DFT results

(101) surface of α-cristobalite SiO2 at a coverage of 4.9 NH2 nm⁻², reaction N-H* + Hf(NEtMe)4 → N-Hf(NEtMe)3* + HNEtMe (Hf(NEtMe)4 = tetrakis(ethylmethylamido)hafnium), 1.63 nm² surface unit cell
functional: rev-vdW-DF2//r2SCAN+rVV10
remark: not checked against measurements; the slab has a lower form; the surface is metastable, as it has a lower form
ΔEr for forming the adsorbed products from the non-interacting reactants: -0.97 eV
overall energy change of reaction from isolated reactants to isolated products: -0.60 eV
energy required to desorb the gaseous product: 0.37 eV

TiN(111) covered by a complete O layer continuing the N sublattice, with H on one third of the O atoms, reaction Mo(C6H6)2 → Mo(C6H6)* + C6H6, 0.93 nm² surface unit cell
functional: RPBE//r2SCAN+rVV10
remark: not checked against measurements; a structure isn't fully relaxed
ΔEr for forming the adsorbed products from the non-interacting reactants: 1.11 eV
overall energy change of reaction from isolated reactants to isolated products: 0.73 eV
energy required to desorb the gaseous product: -0.38 eV

Cl-covered m-HfO2(-111) (terminal: 2.3 nm⁻², bridging: 6.9 nm⁻²), reaction Ru(dmbd)(CO)3 → Ru(dmbd)(CO)2* + CO (Ru(dmbd)(CO)3 = tricarbonyl(2,3-dimethylbutadiene)ruthenium), 1.31 nm² surface unit cell
functional: r2SCAN+rVV10
remark: not checked against measurements; includes the strain of a crowded layer
ΔEr for forming the adsorbed products from the non-interacting reactants: 0.83 eV
overall energy change of reaction from isolated reactants to isolated products: 1.02 eV
energy required to desorb the gaseous product: 0.19 eV

Cu2O(100) with 5.6 bridging OH per nm² (a model of copper's native oxide), carrying the product of O-H* + Mo(NMe2)4 → O-Mo(NMe2)3* + HNMe2, reaction Mo(NMe2)3* + H2 → MoH(NMe2)2* + HNMe2, 1.43 nm² surface unit cell
functional: HSE06-D3(BJ)//r2SCAN+rVV10
remark: not checked against measurements
ΔEr for forming the adsorbed products from the non-interacting reactants: -0.07 eV

Si(110), with one H on each top Si atom, reaction Si-H* + MoCl5 → Si-Cl* + MoHCl4, 1.25 nm² cell
functional: rev-vdW-DF2//r2SCAN+rVV10
remark: not checked against measurements
ΔEr for forming the adsorbed products from the non-interacting reactants: -0.57 eV
overall energy change of reaction from isolated reactants to isolated products: -0.13 eV
energy required to desorb the gaseous product: 0.45 eV

W(110) surface covered by half a monolayer of oxygen on triply coordinated sites in a (2×1) pattern, reaction MoCl5 → MoCl4* + Cl*, 1.13 nm² surface unit cell
functional: RPBE//r2SCAN+rVV10
remark: not checked against measurements
ΔEr for forming the adsorbed products from the non-interacting reactants: -1.21 eV

bare (0001) face of cobalt, reaction MoCl5 → MoCl4* + Cl* at a full inhibitor layer of trimethoxy(propyl)silane (bound by Si(nPr)(OMe)3 → SiC6H15O3* + ½ H2; 1.4 per nm²), less one molecule per cell,, 1.47 nm² surface unit cell
functional: rev-vdW-DF2//r2SCAN+rVV10
remark: not checked against measurements; its electronic state is in doubt; other bonds change too
ΔEr for forming the adsorbed products from the non-interacting reactants: -4.82 eV

bare (110) face of molybdenum, reaction C8H20NSi* + H2 → SiMe2(nBu)(NMe2) + H* at a full inhibitor layer of butyl(dimethylamino)dimethylsilane (bound by SiMe2(nBu)(NMe2) → SiC8H20N* + ½ H2; 2.0 per nm²), 1.54 nm² surface unit cell
functional: optB88-vdW//r2SCAN+rVV10
remark: r2SCAN+rVV10 missed its lab check on layers' densities and losses
ΔEr for forming the adsorbed products from the non-interacting reactants: -0.51 eV
overall energy change of reaction from isolated reactants to isolated products: 0.75 eV
energy required to desorb the gaseous product: 1.26 eV

bare C54-TiSi2(001), reaction C4H10O3P* + H2 → BuPO3H2 + H* at a full inhibitor layer of butylphosphonic acid (bound by BuPO3H2 → PC4H10O3* + H*; 3.8 per nm²), 1.57 nm² cell
functional: rev-vdW-DF2//r2SCAN+rVV10
remark: r2SCAN+rVV10 missed its lab check on layers' densities and losses; the slab has a lower form
ΔEr for forming the adsorbed products from the non-interacting reactants: 0.62 eV
overall energy change of reaction from isolated reactants to isolated products: 3.48 eV
ΔE_rxn (separated reactants → separated products, surface annealed): 2.88 eV
energy required to desorb the gaseous product: 2.86 eV

unpassivated (010)-oriented NiSi (Pnma axes, with b the smallest lattice constant), reaction Ru(dmbd)(CO)3 → Ru(dmbd)(CO)2* + CO* (Ru(dmbd)(CO)3 = tricarbonyl(2,3-dimethylbutadiene)ruthenium), 1.13 nm² surface unit cell
functional: r2SCAN+rVV10
remark: not checked against measurements; the slab has a lower form
ΔEr for forming the adsorbed products from the non-interacting reactants: -2.39 eV

bare Cu(111), reaction Cu-[C4H11Si]* + HfCl4 → Cu-HfCl3* + [C4H11Si]Cl at a full inhibitor layer of butylsilane (bound by SiH3(nBu) → SiC4H11* + ½ H2; 6.1 per nm²), less one molecule per cell,, 1.48 nm² cell
functional: r2SCAN+rVV10
remark: not checked against measurements
ΔEr for forming the adsorbed products from the non-interacting reactants: 1.61 eV
overall energy change of reaction from isolated reactants to isolated products: 0.80 eV

bare Ru(0001), reaction Ru(tmm)(CO)3 → Ru(tmm)(CO)2* + CO* (Ru(tmm)(CO)3 = tricarbonyl(trimethylenemethane)ruthenium) at a full inhibitor layer of benzoic acid (bound by PhCOOH → C7H5O2* + ½ H2; 1.9 per nm²), less one molecule per cell,, 1.57 nm² cell
functional: optB88-vdW//r2SCAN+rVV10
remark: not checked against measurements
ΔEr for forming the adsorbed products from the non-interacting reactants: -3.49 eV

amorphous WO3 with 4.1 OH per nm² (a model of tungsten's native oxide), carrying the product of MoF6 → MoF5* + F*, reaction MoF5* + H2 → MoHF4* + HF, 1.46 nm² surface unit cell
functional: r2SCAN+rVV10
remark: not checked against measurements; one patch of a glass that a learned potential made; the precursor's own reaction is doubtful
overall energy change of reaction from isolated reactants to isolated products: 1.06 eV
ΔE_rxn (separated reactants → separated products, surface annealed): 0.92 eV

amorphous Si3N4 surface with 4.3 NH2 nm⁻² and 4.3 NH nm⁻², reaction N-H* + Mn(EtCp)2 → N-Mn(EtCp)* + EtCpH (Mn(EtCp)2 = bis(ethylcyclopentadienyl)manganese), 1.16 nm² surface unit cell
functional: r2SCAN+rVV10
remark: not checked against measurements; its edge-sharing tetrahedra may be unusually reactive; one patch of a glass that a learned potential made; the gas's spin state is unsure; the slab has a lower form
ΔEr for forming the adsorbed products from the non-interacting reactants: -1.16 eV
overall energy change of reaction from isolated reactants to isolated products: -0.36 eV

clean c-TaN(100), distorted, reaction [C6H5N]H* + MoO2Cl2 → [C6H5N]MoO2Cl* + HCl at a full inhibitor layer of aniline (bound by aniline → C6H6N* + ½ H2; 3.9 per nm²), 1.54 nm² surface unit cell
functional: optB88-vdW//r2SCAN+rVV10
remark: not checked against measurements; its electronic state is in doubt; the ideal slab's distortion is peculiar to this cell
ΔEr for forming the adsorbed products from the non-interacting reactants: -0.49 eV
overall energy change of reaction from isolated reactants to isolated products: -0.31 eV

hydroxylated wurtzite ZnO(0001) (5.6 bridging OH/nm²), reaction Mo(CO)6 → MoC6O6* (in which the surface's O-H bond parts), 1.08 nm² surface unit cell
functional: optB88-vdW//r2SCAN+rVV10
remark: not checked against measurements; the polar slab has an unscreened field
reaction energy from the separated reactants to the adsorbed products, with the surface annealed: -1.28 eV

NiAl (110), bare, reaction Hf(MeCp)2Me(OMe) → Hf(MeCp)2(OMe)* + Me* (Hf(MeCp)2Me(OMe) = methoxo(methyl)bis(methylcyclopentadienyl)hafnium), 0.92 nm² surface unit cell
functional: rev-vdW-DF2//r2SCAN+rVV10
remark: not checked against measurements
reaction energy from the separated reactants to the adsorbed products, with the surface annealed: -0.73 eV

amorphous Ta2O5 surface with an OH density of 4.7 nm⁻², reaction C2H5O* + H2 → EtOH + H* at a full inhibitor layer of ethanol (bound by EtOH + OH* → C2H5O* + H2O; 4.7 per nm²), 1.27 nm² surface unit cell
functional: HSE06-D3(BJ)//r2SCAN+rVV10
remark: r2SCAN+rVV10 missed its lab check on layers' densities and losses; one patch of a glass that a learned potential made; the slab has a lower form
ΔEr for forming the adsorbed products from the non-interacting reactants: 1.09 eV
overall energy change of reaction from isolated reactants to isolated products: 1.75 eV
energy required to desorb the gaseous product: 0.66 eV

hydroxylated (-111) surface of monoclinic ZrO2, with 4.5 bridging OH groups per nm², reaction [C4H9S]* + Zr(NMe2)4 → NMe2* + [C4H9S]Zr(NMe2)3 (Zr(NMe2)4 = tetrakis(dimethylamido)zirconium) at a full inhibitor layer of butanethiol (bound by BuSH + OH* → C4H9S* + H2O; 3.0 per nm²), 1.33 nm² surface unit cell
functional: ωB97M-V//r2SCAN+rVV10
remark: not checked against measurements
overall energy change of reaction from isolated reactants to isolated products: 0.84 eV

amorphous Al2O3 with 7.2 OH per nm², reaction O-H* + MoO2(acac)2 → O-MoO2(acac)* + Hacac (MoO2(acac)2 = bis(acetylacetonato)dioxomolybdenum) at a full inhibitor layer of acetylacetone (enol) (bound by Hacac + OH* → C5H7O2* + H2O; 3.6 per nm²), less one molecule per cell,, 1.11 nm² cell
functional: r2SCAN+rVV10
remark: not checked against measurements; one patch of a glass that a learned potential made; the inhibitors move aside, over an unknown barrier; the slab has a lower form
ΔEr for forming the adsorbed products from the non-interacting reactants: -0.41 eV
overall energy change of reaction from isolated reactants to isolated products: 0.09 eV

native oxide of molybdenum, modeled as amorphous MoO3 with 4.1 OH per nm², reaction [C5H4N]H* + Ru(EtCp)2 → [C5H4N]Ru(EtCp)* + EtCpH (Ru(EtCp)2 = bis(ethylcyclopentadienyl)ruthenium) at a full inhibitor layer of pyridine (bound by pyridine → C5H4N* + H*; 2.0 per nm²), 1.46 nm² surface unit cell
functional: optB88-vdW//r2SCAN+rVV10
remark: not checked against measurements; a structure isn't fully relaxed; one patch of a glass that a learned potential made
ΔEr for forming the adsorbed products from the non-interacting reactants: 0.05 eV

wurtzite-type CoO(0001) surface with a bridging OH coverage of 5.7 nm⁻² (model of the native oxide of Co), reaction Ru(tmm)(CO)3 → Ru(tmm)(CO)2* + CO (Ru(tmm)(CO)3 = tricarbonyl(trimethylenemethane)ruthenium) at a full inhibitor layer of aniline (bound by aniline + OH* → C6H6N* + H2O; 3.6 per nm²), less one molecule per cell,, 1.40 nm² surface unit cell
functional: optB88-vdW//r2SCAN+rVV10
remark: not checked against measurements; other bonds change too; this method nearly closes the oxide's gap
ΔEr for forming the adsorbed products from the non-interacting reactants: 0.12 eV
overall energy change of reaction from isolated reactants to isolated products: 0.56 eV

amorphous RuO2 film on Ru(0001) bearing 3.8 OH/nm² (model of the native oxide on Ru), reaction O-H* + Hf(NMe2)4 → O-Hf(NMe2)3* + HNMe2 (Hf(NMe2)4 = tetrakis(dimethylamido)hafnium) at a full inhibitor layer of butanethiol (bound by BuSH + OH* → C4H9S* + H2O; 3.8 per nm²), less one molecule per cell,, 1.57 nm² surface unit cell
functional: optB88-vdW//r2SCAN+rVV10
remark: not checked against measurements; its electronic state is in doubt; one patch of a glass that a learned potential made; the reference layer relaxed to a lower form
ΔEr for forming the adsorbed products from the non-interacting reactants: -1.00 eV

(2×1)-reconstructed Si0.5Ge0.5(100) with each dimer atom capped by one H, reaction Si-H* + Hf(NMe2)4 → Si-NMe2* + HfH(NMe2)3 (Hf(NMe2)4 = tetrakis(dimethylamido)hafnium), 1.22 nm² surface unit cell
functional: optB88-vdW//r2SCAN+rVV10
remark: not checked against measurements; one random arrangement of the alloy
ΔEr for forming the adsorbed products from the non-interacting reactants: -0.30 eV
energy required to desorb the gaseous product: 0.64 eV